Calculated properties

Q: What does r2SCAN with spin–orbit coupling give for p-type carriers in potassium sulfide K2S3 (Cmc2_1, orthorhombic)?
A: The maximum power factor per unit relaxation time (PF/τ) at 300 K is 9.5 ×10¹⁰ W/(m K² s), the maximum power factor per unit relaxation time (PF/τ) at 600 K is 12 ×10¹⁰ W/(m K² s) and the maximum power factor per unit relaxation time (PF/τ) at 900 K is 12 ×10¹⁰ W/(m K² s).

Task: estimate the r2SCAN+U result for SrFe3(P2O7)2 (P2_1/c, monoclinic).
Answer: highest phonon frequency ω_max 1224 1/cm, highest zone-center longitudinal optical phonon frequency 1224 1/cm, average phonon wavenumber 480 1/cm, first-moment Debye temperature 921 K, largest phonon band gap 179 1/cm and E_ZPE 89.3 meV per atom

Task: estimate the r²SCAN result for the calcium lanthanum aluminum oxide CaLaAl3O7 (Cmm2, orthorhombic) (remark: signs depend on the cell's orientation).
Answer: Pockels tensor component r51 -0.49 pm/V, Pockels tensor component r42 0.36 pm/V, Pockels tensor component r23 0.18 pm/V, Pockels tensor component r33 0.07 pm/V and Pockels tensor component r13 -0.06 pm/V

Q: What does r2SCAN and HSE06 give for Cu3O2(AsO4) (Cmc21)?
A: The highest thickness-shear piezoelectric coupling K² is 0.1 %, the maximum e31,f is 0.46 C/m² and the energy-harvesting figure of merit FOM_max is 2.0 GPa.

Q: What does r²SCAN give for BaEu2PdO5 (P4/mbm) (at 300 K)?
A: The a-axis phonon thermal conductivity κph is 2.1 W/(m·K), the lattice thermal conductivity along the b axis is 2.1 W/(m·K) and the c-axis phonon thermal conductivity kph is 2.5 W/(m·K).

Q: What does r2SCAN+rVV10 give for the potassium gadolinium copper selenide KGd2CuSe4 (Cmcm, orthorhombic) (T/K = 300)?
A: The lattice component of thermal conductivity (κl) is 2.1 W/(m·K), the isotope-pure lattice thermal conductivity (LTC) is 2.1 W/(m·K), the lattice thermal conductivity κL for 100 nm grains is 1.5 W/(m·K), the lattice thermal diffusivity αL is 1.3 mm²/s, the ρc_v is 1.56 MJ/(m³ K) and the heat-capacity-weighted anharmonic linewidth-to-frequency ratio in percent is 1.9.

Q: What does r2SCAN with spin–orbit coupling give for p-type carriers in C2H9NO6P2 (P-1, triclinic)?
A: The thermopower at 300 K for a doping level of 1e+18 cm⁻³ is 669 uV/K, the thermopower at 300 K for a doping level of 1e+19 cm⁻³ is 471 uV/K, the thermopower at 300 K for a doping level of 1e+20 cm⁻³ is 276 uV/K and the thermopower at 300 K for a doping level of 1e+21 cm⁻³ is 99 uV/K.

Task: estimate the r2SCAN+rVV10 result for the titanium selenide TiSe3 (P2_1/m, monoclinic) (T/K = 300).
Answer: 50% thermal conductivity accumulation frequency 54 1/cm and 90% thermal conductivity accumulation frequency 110 1/cm